Calculated properties

- spinel iron chromium sulfide: DFT-PBE a 9.895 Å [observed: a = 9.966 Å (daubreeite, spinel type, 298 K, X-ray diffraction)]
- BiZnCu6 (space group #187): DFT-r2SCAN density of states N(E) averaged over approximately EF ± 0.4 eV 0.288 states/eV per atom
- GeBi2Te4, point defect Te_Bi^{0} in a sheet, with +1% equibiaxial in-plane strain applied to a 28-atom cell: DFT-r2SCAN vacuum work function 4.46 eV
- O3-type sodium chromium disulfide (11-20), t_film = 5.3 Å: DFT-r2SCAN electron affinity (EA) 3.95 eV
- ordered PbS0.5Se0.5 (110) (space group #123), t_film = 12.0 Å: SCAN ionisation energy 4.52 eV
- Ag2CuAl (space group P3m1): PET-OMat-S (machine-learned potential) E_form -0.03 eV/atom
- platinum(IV) sulfide (PtS2), point defect Al_Pt in a sheet, 25% Al substitution: DFT-PBEsol vertical distance between the top and bottom atoms 2.525 Å, avg. dopant–NN distance (6 neighbors) 2.413 Å, change in the in-plane area per atom -1.878 %
- HfSSe (space group #156), two-dimensional (2D) nanosheet, 3 monolayers: DFT-PBE computed lowest direct band-gap energy E_dir 1.446 eV
- FePI (space group #31), point defect V_Fe^{0}, 24-atom simulation cell: DFT-PBEsol (remark: doubtful: the moment doesn't fit the electron count, so bands are partly filled on this k-mesh) net spin magnetization integrated over the cell 1.653 μB, largest atomic spin magnetic moment 0.302 μB
- AlB2-type zirconium diboride (space group #191), point defect Hf_Zr, 1 out of 8: MACE-MPA-0 (machine-learned potential) substitutional energy -0.09 eV
- NiPtFe2 (110) (space group #47), t_film = 8.6 Å: WC (remark: doubtful: it includes the strain energy of another functional's geometry) surface energy σ 2.46 J m⁻²
- Zn2SeTe (space group P3m1), (11-20) surface, 8.3 Å film: DFT-PBE computed band gap 1.99 eV [observed: bulk ZnSe0.5Te0.5 (alloy, F-43m): band gap = 2.12 eV]